Calculated properties

MoS2 monolayer with an H adatom density of 5.7 nm⁻², 1.40 nm² cell
functional: r²SCAN+rVV10
remark: this coverage is unstable against its neighbours, or a lower structure was missed
mean Bader charge (added H bonded to 3 Mo): -0.32 e
mean H-Mo bond length (added H bonded to 3 Mo): 1.888 Å

initially bare Mo(100), after adsorbing 7.6 F per nm², 0.79 nm² cell
functional: r²SCAN+rVV10
remark: r2SCAN+rVV10's magnetism here may be an artefact
mean Bader charge (added F bonded to 2 Mo): -0.70 e
mean F-Mo bond length (added F bonded to 2 Mo): 2.103 Å

HBr-adsorbed bixbyite In2O3(111) (3.4 HBr/nm², initially bare), 1.78 nm² cell
functional: r²SCAN+rVV10
mean Bader charge (added Br bonded to 2 In): -0.58 e
mean Br-In bond length (added Br bonded to 2 In): 2.790 Å

initially bare Al(110), after adsorbing 1.1 F per nm², 0.90 nm² cell
functional: r²SCAN+rVV10
mean Bader charge (added F bonded to 1 Al): -0.92 e
mean F-Al bond length (added F bonded to 1 Al): 1.669 Å

initially bare AlN(10-10) after substitution of 3.2 N per nm², each by 3 Br, 0.93 nm² cell
functional: r²SCAN+rVV10
remark: a rebuilt layer, which a real surface needn't reach
mean Bader charge (added Br bonded to 2 Al): -0.81 e
mean Br-Al bond length (added Br bonded to 2 Al): 2.501 Å

S-covered Ru(0001) at a coverage of 5.3 S atoms/nm², starting from the clean surface, 0.76 nm² cell
functional: r²SCAN+rVV10
mean Bader charge (added S bonded to 3 Ru, in an fcc hollow): -0.47 e
mean S-Ru bond length (added S bonded to 3 Ru, in an fcc hollow): 2.321 Å

F/NiSi(010) (coverage 0.9 atoms nm⁻², clean starting surface, Pnma cell with b shortest), 1.13 nm² cell
functional: r²SCAN+rVV10
remark: a rebuilt layer, which a real surface needn't reach; the starting surface has a lower form
mean Bader charge (added F bonded to 1 Si): -0.89 e
mean F-Si bond length (added F bonded to 1 Si): 1.609 Å

initially bare wurtzite ZnO(10-10), after replacing 1.5 O per nm² by 2 Br each, 1.34 nm² cell
functional: r²SCAN+rVV10
mean Bader charge (added Br bonded to 2 Zn): -0.53 e
mean Br-Zn bond length (added Br bonded to 2 Zn): 2.485 Å

amorphous InGaZnO4 with 3.4 S-for-O substitutions per nm² on its originally clean surface, 1.16 nm² cell
functional: r²SCAN+rVV10
remark: one patch of a glass that a learned potential made
mean Bader charge (added S bonded to 1 Ga and 1 In): -0.85 e
mean S-In bond length (added S bonded to 1 Ga and 1 In): 2.381 Å
mean S-Ga bond length (added S bonded to 1 Ga and 1 In): 2.180 Å

hydroxylated rutile SnO2(110), with 4.7 terminal OH and 4.7 bridging OH per nm², after adsorbing 0.8 HF per nm², 1.29 nm² cell
functional: r²SCAN+rVV10
remark: sensitive to the slab's thickness
mean Bader charge (added H bonded to 1 O): 0.59 e
mean H-O bond length (added H bonded to 1 O): 0.964 Å

a rearranged form of bare β-Ga2O3(010), after replacing 7.3 O per nm² by 2 Cl each, 1.37 nm² cell
functional: r²SCAN+rVV10
remark: a rebuilt layer, which a real surface needn't reach
mean Bader charge (added Cl bonded to 2 Ga): -0.58 e
mean Cl-Ga bond length (added Cl bonded to 2 Ga): 2.347 Å

rearranged form of amorphous Si3N4 with F and NH, after replacing 1.7 N per nm² by 3 F each, 1.16 nm² cell
functional: r²SCAN+rVV10
remark: a rebuilt layer, which a real surface needn't reach; one patch of a glass that a learned potential made
mean Bader charge (added F bonded to 1 Si): -0.86 e
mean F-Si bond length (added F bonded to 1 Si): 1.576 Å

initially bare Si(100), with buckled dimers (p(2×2)), after adsorbing 0.8 HF per nm², 1.18 nm² cell
functional: r²SCAN+rVV10
mean Bader charge (added F bonded to 1 Si): -0.88 e
mean F-Si bond length (added F bonded to 1 Si): 1.610 Å

HF/InP(110) (4.1 molecules nm⁻² adsorbed on the clean surface), 1.47 nm² cell
functional: r²SCAN+rVV10
remark: a rebuilt layer, which a real surface needn't reach
mean Bader charge (added F bonded to 1 In): -0.76 e
mean F-In bond length (added F bonded to 1 In): 1.992 Å

4H-SiC(0001), with one H on each top Si atom, after adsorbing 1.0 HCl per nm², 0.98 nm² cell
functional: r²SCAN+rVV10
remark: a rebuilt layer, which a real surface needn't reach; on the hexagonally stacked one of this polytype's two terraces
mean Bader charge (added H bonded to 1 Si): -0.73 e
mean H-Si bond length (added H bonded to 1 Si): 1.446 Å

initially bare amorphous HfO2, after adsorbing 0.8 HCl per nm², 1.20 nm² cell
functional: r²SCAN+rVV10
remark: one patch of a glass that a learned potential made
mean Bader charge (added H bonded to 1 O): 0.61 e
mean H-O bond length (added H bonded to 1 O): 0.961 Å

initially bare Ni(100), after adsorbing 16.7 H per nm², 0.96 nm² cell
functional: r²SCAN+rVV10
mean Bader charge (added H bonded to 4 Ni): -0.24 e
mean H-Ni bond length (added H bonded to 4 Ni): 1.799 Å

surface obtained by adsorbing 3.4 HBr per nm² on the bare (101) face of anatase TiO2, 1.16 nm² cell
functional: r²SCAN+rVV10
mean Bader charge (added Br bonded to 1 Ti): -0.54 e
mean Br-Ti bond length (added Br bonded to 1 Ti): 2.450 Å

initially bare TiN(100), after adsorbing 2.8 F per nm², 0.71 nm² cell
functional: r²SCAN+rVV10
mean Bader charge (added F bonded to 1 Ti): -0.67 e
mean F-Ti bond length (added F bonded to 1 Ti): 1.794 Å

hydroxylated (101) surface of α-cristobalite SiO2, initially with 4.9 single silanol groups nm⁻², after adsorbing 4.9 HCl nm⁻², 1.63 nm² cell
functional: r²SCAN+rVV10
mean Bader charge (added H bonded to 1 Cl): 0.38 e
mean H-Cl bond length (added H bonded to 1 Cl): 1.344 Å

F-covered cubic TaN(100) at a coverage of 5.2 F atoms/nm², starting from the clean surface, 0.77 nm² cell
functional: r²SCAN+rVV10
remark: r2SCAN+rVV10's magnetism here may be an artefact; the starting surface has a lower form
mean Bader charge (added F bonded to 1 Ta): -0.68 e
mean F-Ta bond length (added F bonded to 1 Ta): 1.895 Å

fluorinated monoclinic ZrO2(001), with 7.5 bridging F per nm², after adsorbing 7.5 HF per nm², 1.07 nm² cell
functional: r²SCAN+rVV10
remark: a rebuilt layer, which a real surface needn't reach
mean Bader charge (added H bonded to 1 O): 0.65 e
mean H-O bond length (added H bonded to 1 O): 0.971 Å

N-covered Ge(100) at 6.3 N atoms/nm², starting from the clean p(2×2) buckled-dimer surface, 1.28 nm² cell
functional: r²SCAN+rVV10
remark: a rebuilt layer, which a real surface needn't reach
mean Bader charge (added N bonded to 3 Ge, with at least one of those over 0.6 Å above it): -1.56 e
mean N-Ge bond length (added N bonded to 3 Ge, with at least one of those over 0.6 Å above it): 1.881 Å

initially bare MgO(100) after substitution of 2.8 O per nm², each by 2 F, 1.41 nm² cell
functional: r²SCAN+rVV10
remark: a rebuilt layer, which a real surface needn't reach
mean Bader charge (added F bonded to 4 Mg): -0.94 e
mean F-Mg bond length (added F bonded to 4 Mg): 2.083 Å